DFT results

Ga<sub>2</sub>SeS<sub>4</sub> (C2/m) was studied in rMGGAC, where its harmonic mean of the directional hole effective masses equals 0.869 m0.
Y<sub>3</sub>Sc<sub>2</sub>InN<sub>6</sub> (P4/mmm) was studied in HLE17, where its harmonic mean of the directional hole effective masses equals 0.442 m0.